Simulation summary

Q: What does r2SCAN meta-GGA give for a complex of Si at the Ga position and Mg at the Ga position in ZB gallium arsenide (charge 0, atom: As with 1 Si at 2.35 Å, 2 Ga at 2.46 Å and 1 Mg at 2.57 Å, 2.4 Å from the defect)?
A: The Bader charge of As (ground state) is -1.01 e and the change in the Bader charge of As (from the perfect crystal) is -0.34 e.